DFT results

- 4H-SiC, As-vacancy pair (As_Si–V_Si), hexagonal and quasi-cubic Si sites, net spin 2 μB at charge +1 and 3 μB at charge 0, metastable configuration at charge +1: HISS (remark: the same atoms are lower as another defect; may be a broken-symmetry spin state; the spin is unsure; such values missed their lab check) photon energy of vertical emission on electron capture at charge +1, if radiative 2.19 eV, vertical photoionisation energy for electron release from charge state 0 2.87 eV, vertical PL energy, valence band hole captured by the defect at q = 0 0.81 eV, E_abs for hole photoemission to the valence band from q = +1 (vertical) 1.49 eV